amorphous InGaZnO4, Zn atom (neighbours O at 1.93, 2.02, 2.02 and 2.03 Å; nearest metal In at 2.94 Å; 2.39 Å from the defect) at an O vacancy (charge +2; the missing O was bonded to 2 Ga and 1 Zn; nearest metals Ga at 2.3 Å, Zn at 2.4 Å, Ga at 2.4 Å, Ga at 3.1 Å and In at 3.5 Å) | HSE06 on r2SCAN geometries (remark: such values missed their lab check; a learned potential made the glass) | quadrupole coupling C_Q of ⁶⁷Zn 36.7 MHz | field-gradient asymmetry η 0.24
SiO$_2$ (amorphous, OH surface density 4.1/nm²), etch step (*O)3SiCl + HF(g) → (*O)2SiClF + *OH (HF breaking the Si-O back bond), reacting Si initially has nearest neighbors O at 1.61, 1.63 and 1.64 Å and Cl at 2.01 Å and loses its bond to the one at 1.64 Å, 1.45 nm² cell | HSE06-D3(BJ)//r2SCAN+rVV10 with a CCSD(T) cluster correction (remark: r2SCAN+rVV10 missed its lab check on barriers; one patch of a glass that a learned potential made; one site of one small amorphous model; the surface is metastable, as it has a lower form) | activation barrier (from the adsorbed state) 1.58 eV | transition-state energy (relative to the separated reactants) 0.96 eV | reverse barrier 2.13 eV
gaseous PF2, name: phosphorus difluoride | ωB97M-V//ωB97X-D3(BJ) | change in the cation's energy on relaxing from the neutral's geometry -0.28 eV | change in the anion's energy on relaxing from the neutral's geometry -0.22 eV
Al (space group No. 225), B atoms dispersed at random in the lattice interstices, defect-to-lattice-site ratio 2.9:100, frozen ions, orientationally averaged | LDA + Kubo-Greenwood on PBEsol geometries (remark: not checked against measurements) | residual resistivity 6.9 μΩ cm | residual resistivity per defect concentration 2.4 μΩ cm per % of sites
gaseous CF3OCF3⁻, doublet, in loosely held pieces, anion of: bis(trifluoromethyl) ether | ωB97X-D3(BJ) | least positive Hirshfeld charge on one F atom -0.21 e | most positive Hirshfeld charge on one F atom -0.10 e | least positive Hirshfeld charge on one C atom 0.16 e | most positive Hirshfeld charge on one C atom 0.18 e | Hirshfeld charge on the O atom -0.43 e | lowest Hirshfeld spin population on one F atom 0.00
amorphous indium zinc oxide with an atomic In:Zn ratio of 1:1, Zn atom (with a share of the trapped electrons; neighbours O at 2.01, 2.03 and 2.04 Å; nearest metal Zn at 2.71 Å; 4.76 Å from the defect) at interstitial H (charge -1; as a hydroxyl; nearest metals In at 2.6 Å, In at 2.7 Å, In at 2.7 Å, Zn at 2.9 Å and Zn at 3.1 Å) | LAK ΔSCF on r2SCAN geometries (remark: not checked against measurements; a learned potential made the glass; metals trap two of the electrons, and in HSE06 such forms are almost never as stable as charge +1; includes a lasting rearrangement of the glass; without the cell's charged background, about 0.2 eV higher per unit of positive charge) | core-level Zn 2p binding-energy shift (relative to its element's mean in the defect-free film) 0.17 eV
H/Si(100)-(2×1) with H-Si-Si-H dimers, etch step (*Si)2(*SiH)SiH + H(g) → (*Si)2SiH2 + *SiH• (H• breaking the Si-Si dimer bond; biaxially strained by -2%), computational cell spanning 1.14 nm² in the surface plane | HSE06-D3(BJ)//r2SCAN+rVV10 with a ωB97M-V cluster correction (remark: not checked against measurements) | reaction energy (from the separated reactants to the product) -1.26 eV
Σ = 3 (22-1)/(001)[1-10] asymmetrical tilt boundary in CsCl-type NiAl | GGA-PBEsol (remark: not checked against measurements) | work of separation 3.98 J/m²
HfO$_2$/SiO$_2$ (IL)/Si(001), O atom (bonded to 2 Si at 1.64 to 1.66 Å with an angle of 140°; 5.8 Å from the defect's centre; 1.0 Å into the amorphous SiO2 from the Si/SiO2 interface at the channel's upper face) at interstitial H (charge +1; 0.9 Å into the Si from the Si/SiO2 interface at the channel's upper face) in a stack | r2SCAN ΔSCF on HSE06 geometries (remark: atoms' shifts narrowly missed their lab check; one small model of the interface) | core-level O 1s binding-energy shift (relative to the same atom without the defect) 0.22 eV
amorphous-phase Al$_2$O$_3$, θ(F) = 7.2 nm⁻², reaction Al* + 3 F* + 2 Sn(acac)2(g) → Al vacancy + AlF(acac)2(g) + 2 SnF(acac)(g) at a top Al atom (originally bonded to 2 O and 2 F), simulation cell with a 1.11 nm² cross-section parallel to the surface | RPBE//r2SCAN+rVV10 (remark: r2SCAN+rVV10 missed its lab check on which materials etch; one patch of a glass that a learned potential made; the surface is metastable, as it has a lower form) | overall reaction energy per atom removed 0.10 eV
IrAl (space group No. 221), unsupported 0.78-nm-thick nanosheet with (111) faces, made, 9 atomic planes, both outermost planes Al, [1-21] transport at 300 K | PBEsol on rescaled r2SCAN geometries (remark: not checked against measurements) | ballistic conductance per width 6.00 G₀/nm | ballistic conductance per cross-sectional area 0.598 ×10¹⁵ S/m² | ratio to the bulk's ballistic conductance per area 1.84 | ratio to the bulk's conductivity (at the same constant relaxation time) 1.59
pseudomorphic Pd overlayer on Ir(100), 1 ML coverage | r2SCAN+rVV10 | work function 4.96 eV | shortest distance from the first layer to substrate Ir 2.72 Å | Bader charge per atom of the first layer -0.04 e | magnitude of the top layer's Hirshfeld spin moment per atom 0.00 μB | top layer's d-band centre relative to the Fermi level -2.33 eV
bare monoclinic HfO2(-111), Cl atom (in Cl4Si2; bonded to Si; one of 2 alike) of reacted Si2Cl6 (split into Cl4Si2 (on Hf and O) and 2 × Cl (on Hf)), coverage 0.76 per nm² | r2SCAN+rVV10 (remark: other products may be lower) | bond length Cl-Si 2.02 Å | height above the adsorbate-free surface's top heavy atom 3.0 Å
(111) surface of iridium with 25% of its fcc hollows occupied by oxygen in a 2×2 superstructure, C atom (in C6H15O3Si; bonded to 2 H, O and C; C-O 1.45 Å, C-C 1.51 Å) of reacted Si(OEt)4 (split into C6H15O3Si (on Ir and O) and C2H5O (on Ir)), adsorbate coverage of 0.98 per nm² | RPBE ΔSCF on r2SCAN+rVV10 geometries (remark: not checked against measurements; other products may be lower) | core-level C 1s binding-energy shift (relative to C bonded to 2 H, O and C in gaseous Si(OEt)4, after adding the adsorbate-free surface's work function) -0.68 eV
clean (111) surface of rhodium, C atom (bonded to N and 2 C, and to Rh of the surface; one of 2 alike) of intact adsorbed benzotriazole, adsorbate coverage of 1.01 per nm² | PBEsol ΔSCF on r2SCAN+rVV10 geometries (remark: not checked against measurements) | core-level C 1s binding-energy shift (relative to C bonded to N and 2 C in gaseous benzotriazole, 1.38, 1.40 and 1.41 Å from its heavy neighbours, after adding the adsorbate-free surface's work function) -0.53 eV
reaction Mo(acac)* → Mo* + acac* on Mo(110), acac: acetylacetonate | r2SCAN+rVV10//rev-vdW-DF2 (remark: the same calculation in rev-vdW-DF2 missed its lab check; the barrier may be far too high, as the path may not begin at the reactant's lowest pose) | activation barrier from the adsorbed reactant 0.56 eV
asymmetric Σ3 (771)/(113) tilt boundary about [1-10] in rock-salt-structured TiN | r²SCAN | radius of the largest interstitial hole, to the nearest nucleus 2.01 Å
a-InGaZnO (In:Ga:Zn = 3:1:2), O atom (bonded to 1 In, 1 Ga and 2 Zn; 2.82 Å from the defect) at interstitial H (charge -1; as H on metal; nearest metals Zn at 1.7 Å, Ga at 1.8 Å, In at 2.6 Å, Ga at 3.2 Å and Zn at 3.2 Å) | r²SCAN (remark: not checked against measurements; a learned potential made the glass; usually not the lowest form at this charge; without the cell's charged background, about 0.2 eV higher per unit of positive charge; with the core hole its sign may differ) | initial-state O 1s binding-energy shift (relative to its element's mean in the defect-free film) -0.10 eV | initial-state O 1s binding-energy shift (relative to the same atom without the defect) -0.04 eV
Ca and Ti co-doped wurtzite AlN (12.5% and 12.5% of cation sites, respectively), zero external stress, random alloy modelled by one Al$_{36}$Ca$_6$Ti$_6$N$_{48}$ SQS, no domain walls | r²SCAN (remark: the same calculation in r2SCAN+rVV10 missed its lab check) | piezoelectric constant d33 8.9 pm/V | piezoelectric constant d31 -3.4 pm/V | piezoelectric constant d15 -2.8 pm/V | piezoelectric constant d33,f of a clamped film (along c) 6.07 pm/V
zincblende Si$_{0.5}$Ge$_{0.5}$, defect pair of substitutional C on the Si site and a vacancy on the Si sublattice, an ordered alloy, charge -1, spin 1/2, about Cs symmetry, nucleus: Ge with 3 Si at 2.41 to 2.44 Å, with the most spin, mean of 2 alike | DD-PBE0 on HSE06 geometries (remark: the ground state is unsure; may be spin-contaminated) | net spin on the atom (in its Voronoi cell) 0.218 electrons
near-interface regular Hf–O bond, a-HfO$_2$ on a-InGa$_3$Zn$_2$O$_8$, 1.6 Å into the amorphous HfO2 from interface 2, total charge 0, reaction: Hf-O + HF → Hf-F + H-O | HSE (remark: one path at one site in one model; a doubtful saddle; no saddle lies above both ends; more than one step, with one saddle converged; not checked against measurements) | energy of the transition state relative to the neutral site alone and HF in the gas 0.93 eV
dissociation of gas-phase GaFI⁺ into GaF⁺ and I | ωB97M-V//ωB97X-D3(BJ) (remark: not checked against measurements) | dissociation energy at 0 K 3.10 eV
gaseous Ru(PhEt)(C4H6)⁻, doublet, anion of: (butadiene)(ethylbenzene)ruthenium | ωB97X-D3(BJ) (remark: the ion is at best metastable) | shortest Ru-C distance (center to ligand) 2.098 Å | longest Ru-C distance (center to ligand) 2.622 Å | C4H6-Ru-PhEt angle 175 degrees
CuAu-I ordered In$_{0.5}$Ga$_{0.5}$As (space group No. 115), interstitial Ti diffusion, an ordered alloy, path: the lowest for long-range travel within one plane, charge +2 | HSE (remark: a rival form or path lies close; not checked against measurements) | lowest principal value of the saddle's elastic dipole less the ground state's orientation average (positive if it expands the crystal) 3.0 eV | middle principal value of the saddle's elastic dipole less the ground state's orientation average (positive if it expands the crystal) 4.4 eV | highest principal value of the saddle's elastic dipole less the ground state's orientation average (positive if it expands the crystal) 6.6 eV
S–Cd pair (neutral atoms, isolated), lowest-energy state found, separate α and β spatial orbitals | scalar-relativistic r2SCAN | expectation value of S² (0.6 Å apart) 0.00 | expectation value of S² (0.7 Å apart) 0.00 | expectation value of S² (0.8 Å apart) 0.00 | expectation value of S² (0.9 Å apart) 0.00 | expectation value of S² (1 Å apart) 0.00 | expectation value of S² (1.1 Å apart) 0.00
amorphous gallium zinc oxide with an atomic Ga:Zn ratio of 2:1, Zn atom (neighbours O at 1.92, 1.96, 1.97 and 1.98 Å; nearest metal Ga at 2.87 Å; 4.61 Å from the defect) at an O vacancy (charge +1; the missing O was bonded to 3 Ga; nearest metals Ga at 1.6 Å, Ga at 1.9 Å, Ga at 2.1 Å, Zn at 3.2 Å and Ga at 3.2 Å) | r²SCAN (remark: not checked against measurements; a learned potential made the glass; the isotropic part lacks core polarization; this form is never the stable one in HSE06) | isotropic ⁶⁷Zn hyperfine coupling 9.8 MHz | principal ⁶⁷Zn hyperfine value (smallest in size) 8.3 MHz | principal ⁶⁷Zn hyperfine value (middle in size) 8.9 MHz | principal ⁶⁷Zn hyperfine value (largest in size) 12.4 MHz
single water molecule incorporated molecularly or as two hydroxyl groups in amorphous indium gallium zinc oxide (In:Ga:Zn = 2:1:1), mean across sites adjacent to voids | HISS (remark: a learned potential made the glass; not checked against measurements, and a related check on crystals missed) | energy as two hydroxyls less that as the whole molecule -0.60 eV
wurtzite GaN with In on 8.33% of the cation sites, (0001) film at +3% biaxial strain, one quasi-random Ga44In4N48 cell, single domain | r²SCAN (remark: the same calculation in r2SCAN+rVV10 missed its lab check) | piezoelectric constant d33,f of a clamped film (along its normal) 3.62 pm/V
HNEt2 adsorbed on bare anatase TiO2(101), non-dissociative adsorption, θ = 0.86 nm⁻² | HSE06-D3//r2SCAN+rVV10 | adsorption energy (negative if bound) -1.57 eV
gas-phase dissociative electron attachment e⁻ + GeMe3(NMe2) → GeMe2(NMe2) + CH3⁻ | PBE0-D3(BJ)//ωB97X-D3(BJ) (remark: not checked against measurements) | thermochemical threshold energy at 0 K 3.24 eV
bare W(100) slab, one impact of a neutral 15 eV He atom, incident along the normal, on a line that passes 0.77 Å from W at the top and 1.23 Å from W 1.5 Å below the top, slab at 0 K, at the moment of the greatest force on the projectile | r2SCAN+rVV10 on r2SCAN geometries (remark: not checked against measurements; one trajectory, not a mean) | potential energy (relative to the slab at rest and the projectile far away) 9.71 eV
a-InGaZnO (In:Ga:Zn = 5:1:3), Zn atom (bonded to 4 O at 1.92 to 2.01 Å), defect-free quenched configuration #1 | HSE06 on r2SCAN geometries (remark: such values missed their lab check; a learned potential made the glass; the sign means little, as η is near 1) | quadrupole coupling C_Q of ⁶⁷Zn 16.5 MHz